DFT results

With WC, we obtain for the (001) surface of Mg2Pd2Ga3 (C2/m) (18.6 Å film) (remark: doubtful: it includes the strain energy of another functional's geometry) a specific surface energy of 1.4 J/m2.
Calculations on the (1 1 0) surface of Cl6K2Pu (C2/m, No. 12) (slab thickness = 17.6 Å) with r²SCAN (remark: doubtful: it includes the strain energy of another functional's geometry) yield a specific surface energy of 0.1 J/m2.
With optB88-vdW, we obtain for the (1 1 0) surface of CoGeSn (F-43m, No. 216) (slab thickness = 14.5 Å) (remark: doubtful: it includes the strain energy of another functional's geometry) a specific surface energy of 1.0 J/m2.
Calculations on the (0 0 1) surface of Hf4N4Ta (I4/m, No. 87) (slab thickness = 9.1 Å) with SCAN+rVV10 (remark: doubtful: it includes the strain energy of another functional's geometry) yield a specific surface energy of 2.0 J/m2.